Computed values

AuLa3Ni [C2/m, monoclinic] by DFT-r2SCAN => main component Vzz of the EFG tensor at Ni -7.72 ×10²¹ V/m², (Vxx − Vyy)/Vzz at the Ni site 0.71, magnitude of CQ(Ni) 30.2 MHz, highest nuclear quadrupole resonance frequency of nickel 16.3 MHz
La7MgNi2 [P4/mbm, tetragonal] by DFT-r2SCAN => main component Vzz of the EFG tensor at Mg 0.17 ×10²¹ V/m², (Vxx − Vyy)/Vzz at the Mg site 0.00, magnitude of CQ(Mg) 0.803 MHz, highest nuclear quadrupole resonance frequency of magnesium 0.241 MHz, main component Vzz of the EFG tensor at Ni 6.26 ×10²¹ V/m², (Vxx − Vyy)/Vzz at the Ni site 0.48
NaNpTiO6 [P-31c] by DFT-r2SCAN => main component Vzz of the EFG tensor at Na 0.005 ×10²¹ V/m², (Vxx − Vyy)/Vzz at the Na site 0.00, magnitude of CQ(Na) 0.013 MHz, highest nuclear quadrupole resonance frequency of sodium 0.006 MHz, main component Vzz of the EFG tensor at Np 36.2 ×10²¹ V/m², (Vxx − Vyy)/Vzz at the Np site 0.00
Al5MgSc2 [Amm2, orthorhombic] by DFT-r2SCAN => main component Vzz of the EFG tensor at Mg -0.58 ×10²¹ V/m², (Vxx − Vyy)/Vzz at the Mg site 0.42, magnitude of CQ(Mg) 2.80 MHz, highest nuclear quadrupole resonance frequency of magnesium 0.815 MHz
K2ZrBr4Cl2 [C2/m] by r2SCAN+rVV10 => main component Vzz of the EFG tensor at Cl 4.03 ×10²¹ V/m², (Vxx − Vyy)/Vzz at the Cl site 0.24, magnitude of CQ(Cl) 7.96 MHz, highest nuclear quadrupole resonance frequency of chlorine 4.02 MHz
Cu6ILuO8 [Fm-3m, cubic] by DFT-r2SCAN => main component Vzz of the EFG tensor at Lu 0.00 ×10²¹ V/m², main component Vzz of the EFG tensor at Cu -6.74 ×10²¹ V/m², (Vxx − Vyy)/Vzz at the Cu site 0.05, magnitude of CQ(Cu) 35.9 MHz, highest nuclear quadrupole resonance frequency of copper 17.9 MHz, main component Vzz of the EFG tensor at I 0.00 ×10²¹ V/m²
TlNpVO6 [C2] by r2SCAN+U => main component Vzz of the EFG tensor at Tl -7.02 ×10²¹ V/m², (Vxx − Vyy)/Vzz at the Tl site 0.03, main component Vzz of the EFG tensor at V 5.73 ×10²¹ V/m², (Vxx − Vyy)/Vzz at the V site 0.51, magnitude of CQ(V) 7.21 MHz, highest nuclear quadrupole resonance frequency of vanadium 1.50 MHz
Y2Ru2Ge [C2/c] by DFT-r2SCAN => main component Vzz of the EFG tensor at Y 8.91 ×10²¹ V/m², (Vxx − Vyy)/Vzz at the Y site 0.80, main component Vzz of the EFG tensor at Ru -6.40 ×10²¹ V/m², (Vxx − Vyy)/Vzz at the Ru site 0.55, magnitude of CQ(Ru) 71.2 MHz, highest nuclear quadrupole resonance frequency of ruthenium 20.3 MHz
AsCa2Rh4Sb3 [P-4m2, tetragonal] by DFT-r2SCAN => main component Vzz of the EFG tensor at Ca 0.69 ×10²¹ V/m², (Vxx − Vyy)/Vzz at the Ca site 0.56, magnitude of CQ(Ca) 0.677 MHz, highest nuclear quadrupole resonance frequency of calcium 0.140 MHz, main component Vzz of the EFG tensor at As -9.81 ×10²¹ V/m², (Vxx − Vyy)/Vzz at the As site 0.00
Br2IORb5 [Immm, orthorhombic] by r2SCAN+rVV10 => main component Vzz of the EFG tensor at O -1.70 ×10²¹ V/m², (Vxx − Vyy)/Vzz at the O site 0.51, magnitude of CQ(O) 1.05 MHz, highest nuclear quadrupole resonance frequency of oxygen 0.302 MHz, main component Vzz of the EFG tensor at I 3.63 ×10²¹ V/m², (Vxx − Vyy)/Vzz at the I site 0.32
Ca6IrSr2 [Fm-3m, cubic] by DFT-r2SCAN => main component Vzz of the EFG tensor at Sr 0.00 ×10²¹ V/m², main component Vzz of the EFG tensor at Ca -2.32 ×10²¹ V/m², (Vxx − Vyy)/Vzz at the Ca site 0.00, magnitude of CQ(Ca) 2.29 MHz, highest nuclear quadrupole resonance frequency of calcium 0.490 MHz, main component Vzz of the EFG tensor at Ir 0.00 ×10²¹ V/m²
AgCaPaS4 [Imma, orthorhombic] by r2SCAN+rVV10 => main component Vzz of the EFG tensor at Pa 21.7 ×10²¹ V/m², (Vxx − Vyy)/Vzz at the Pa site 0.55
GeHf2P [P63/mmc, hexagonal] by DFT-r2SCAN => main component Vzz of the EFG tensor at Hf -11.7 ×10²¹ V/m², (Vxx − Vyy)/Vzz at the Hf site 0.00, magnitude of CQ(Hf) 955 MHz, highest nuclear quadrupole resonance frequency of hafnium 205 MHz, main component Vzz of the EFG tensor at Ge -2.16 ×10²¹ V/m², (Vxx − Vyy)/Vzz at the Ge site 0.00
CuMg2Pd5 [Pbam, orthorhombic] by DFT-r2SCAN => main component Vzz of the EFG tensor at Mg -0.22 ×10²¹ V/m², (Vxx − Vyy)/Vzz at the Mg site 0.85, magnitude of CQ(Mg) 1.07 MHz, highest nuclear quadrupole resonance frequency of magnesium 0.290 MHz, main component Vzz of the EFG tensor at Cu 0.49 ×10²¹ V/m², (Vxx − Vyy)/Vzz at the Cu site 0.97
Ca2Cs3O6Pa [C2/m, monoclinic] by DFT-r2SCAN => main component Vzz of the EFG tensor at Ca 3.28 ×10²¹ V/m², (Vxx − Vyy)/Vzz at the Ca site 0.07, magnitude of CQ(Ca) 3.24 MHz, highest nuclear quadrupole resonance frequency of calcium 0.694 MHz, main component Vzz of the EFG tensor at Pa 47.2 ×10²¹ V/m², (Vxx − Vyy)/Vzz at the Pa site 0.03
tetragonal AuBr3Cs perovskite [I4/mmm, tetragonal] by r2SCAN+rVV10 => main component Vzz of the EFG tensor at Cs 0.37 ×10²¹ V/m², (Vxx − Vyy)/Vzz at the Cs site 0.00, magnitude of CQ(Cs) 0.031 MHz, highest nuclear quadrupole resonance frequency of cesium 0.007 MHz
BaPTe3 [P21/c, monoclinic] by r2SCAN+rVV10 => main component Vzz of the EFG tensor at Ba 2.12 ×10²¹ V/m², (Vxx − Vyy)/Vzz at the Ba site 0.74, magnitude of CQ(Ba) 12.1 MHz, highest nuclear quadrupole resonance frequency of barium 6.56 MHz, main component Vzz of the EFG tensor at P 1.42 ×10²¹ V/m², (Vxx − Vyy)/Vzz at the P site 0.13
Ag5TeO4 [C2/m] by DFT-r2SCAN => main component Vzz of the EFG tensor at Te -32.4 ×10²¹ V/m², (Vxx − Vyy)/Vzz at the Te site 0.35
La3NiN [Pnma] by DFT-r2SCAN => main component Vzz of the EFG tensor at Ni 6.23 ×10²¹ V/m², (Vxx − Vyy)/Vzz at the Ni site 0.09, magnitude of CQ(Ni) 24.4 MHz, highest nuclear quadrupole resonance frequency of nickel 12.2 MHz, main component Vzz of the EFG tensor at N 0.55 ×10²¹ V/m², (Vxx − Vyy)/Vzz at the N site 0.66
Ba6PSn2 [P21/c, monoclinic] by DFT-r2SCAN => main component Vzz of the EFG tensor at Sn 4.01 ×10²¹ V/m², (Vxx − Vyy)/Vzz at the Sn site 1, main component Vzz of the EFG tensor at P -1.08 ×10²¹ V/m², (Vxx − Vyy)/Vzz at the P site 0.70
AsMnNiO6 [P-31c, trigonal] by r2SCAN+U => main component Vzz of the EFG tensor at O -7.39 ×10²¹ V/m², (Vxx − Vyy)/Vzz at the O site 0.75, magnitude of CQ(O) 4.58 MHz, highest nuclear quadrupole resonance frequency of oxygen 1.26 MHz
CPSb2Zr4 [P-3m1, trigonal] by DFT-r2SCAN => main component Vzz of the EFG tensor at C 0.01 ×10²¹ V/m², main component Vzz of the EFG tensor at Sb -9.82 ×10²¹ V/m², (Vxx − Vyy)/Vzz at the Sb site 0.00, magnitude of CQ(Sb) 129 MHz, highest nuclear quadrupole resonance frequency of antimony 38.7 MHz, main component Vzz of the EFG tensor at P 0.73 ×10²¹ V/m²
AuCuF4 [I4/mcm, tetragonal] by DFT-r2SCAN => main component Vzz of the EFG tensor at Cu -10.3 ×10²¹ V/m², (Vxx − Vyy)/Vzz at the Cu site 0.00, magnitude of CQ(Cu) 55.0 MHz, highest nuclear quadrupole resonance frequency of copper 27.5 MHz, main component Vzz of the EFG tensor at F 16.5 ×10²¹ V/m², (Vxx − Vyy)/Vzz at the F site 0.43
Br3Cs2FPb [Immm, orthorhombic] by r2SCAN+rVV10 => main component Vzz of the EFG tensor at F 5.51 ×10²¹ V/m², (Vxx − Vyy)/Vzz at the F site 0.09
CoHfSi [Pnma, orthorhombic] by DFT-r2SCAN => main component Vzz of the EFG tensor at Hf -9.75 ×10²¹ V/m², (Vxx − Vyy)/Vzz at the Hf site 0.40, magnitude of CQ(Hf) 794 MHz, highest nuclear quadrupole resonance frequency of hafnium 168 MHz, main component Vzz of the EFG tensor at Co 3.72 ×10²¹ V/m², (Vxx − Vyy)/Vzz at the Co site 0.87
Al7AuLa2 [P-4m2, tetragonal] by DFT-r2SCAN => main component Vzz of the EFG tensor at La 3.09 ×10²¹ V/m², (Vxx − Vyy)/Vzz at the La site 0.39, magnitude of CQ(La) 15.4 MHz, highest nuclear quadrupole resonance frequency of lanthanum 3.25 MHz
GeNb2Se4 [P21/c, monoclinic] by r2SCAN+rVV10 => main component Vzz of the EFG tensor at Ge -24.2 ×10²¹ V/m², (Vxx − Vyy)/Vzz at the Ge site 0.57, magnitude of CQ(Ge) 115 MHz, highest nuclear quadrupole resonance frequency of germanium 18.6 MHz
C2CuN7Sr6 [P21/c, monoclinic] by DFT-r2SCAN => main component Vzz of the EFG tensor at Cu -12.4 ×10²¹ V/m², (Vxx − Vyy)/Vzz at the Cu site 0.05, magnitude of CQ(Cu) 66.2 MHz, highest nuclear quadrupole resonance frequency of copper 33.1 MHz, main component Vzz of the EFG tensor at C -3.80 ×10²¹ V/m², (Vxx − Vyy)/Vzz at the C site 0.05
layered FFeNa2O4P by r2SCAN+U => main component Vzz of the EFG tensor at Fe 18.0 ×10²¹ V/m², (Vxx − Vyy)/Vzz at the Fe site 0.20, main component Vzz of the EFG tensor at P -1.99 ×10²¹ V/m², (Vxx − Vyy)/Vzz at the P site 0.69
Ba3PtSe2 [Immm, orthorhombic] by r2SCAN+rVV10 => main component Vzz of the EFG tensor at Se 1.00 ×10²¹ V/m², (Vxx − Vyy)/Vzz at the Se site 0.82
NbScSi2 [P2/c, monoclinic] by DFT-r2SCAN => main component Vzz of the EFG tensor at Sc 1.17 ×10²¹ V/m², (Vxx − Vyy)/Vzz at the Sc site 0.62, magnitude of CQ(Sc) 6.21 MHz, highest nuclear quadrupole resonance frequency of scandium 1.28 MHz, main component Vzz of the EFG tensor at Nb -2.23 ×10²¹ V/m², (Vxx − Vyy)/Vzz at the Nb site 0.31
ZrTiBi [I4/mmm] by DFT-r2SCAN => main component Vzz of the EFG tensor at Zr -7.02 ×10²¹ V/m², (Vxx − Vyy)/Vzz at the Zr site 0.18, magnitude of CQ(Zr) 29.9 MHz, highest nuclear quadrupole resonance frequency of zirconium 8.91 MHz, main component Vzz of the EFG tensor at Ti -3.73 ×10²¹ V/m², (Vxx − Vyy)/Vzz at the Ti site 0.13